First-principles data

According to GGA-PBEsol, monoclinic BaBiCl8La (C2, #5) (uniaxial [010] strain of -1%) has a d_max from La to its first coordination shell of 2.880 Å and a mean ε_trans of 0.292 %.
According to GGA-PBEsol, monoclinic Fe3La2Ru3Si4 (P2/m, #10) (uniaxial [010] strain of -1.5%) has a d_max from La to its first coordination shell of 3.576 Å and a mean ε_trans of 0.602 %.
According to r²SCAN, orthorhombic AuCaLaSi3 (Amm2, #38) (-2.25% equibiaxial strain in (001)) has a d_max from La to its first coordination shell of 3.315 Å and an ε⊥ (normal to the (001) plane) of 1.352 %.
According to GGA-PBE, orthorhombic lanthanum(III) fluoride (LaF3) (Pnma, #62) has a d_max from La to its first coordination shell of 2.560 Å.
At the r²SCAN level, orthorhombic La2NiO4 (Fmmm, #69) shows a d_max from La to its first coordination shell of 2.786 Å.
According to GGA-PBE, orthorhombic lanthanum scandium oxide (+2.4% equibiaxial strain in (001)) has a d_max from La to its first coordination shell of 2.965 Å and an ε⊥ (normal to the (001) plane) of -1.907 %.
At the GGA-PBEsol level, monoclinic LaO9Ta3 (C2/m, #12) (uniaxial [001] strain of +0.8%) shows a d_max from La to its first coordination shell of 2.804 Å and a mean ε_trans of -0.296 %.
According to GGA-PBE, LaAu3SiAl (P2/m) (-4.5% uniaxial strain along [100]) has a d_max from La to its first coordination shell of 3.653 Å and a mean ε_trans of 1.583 %.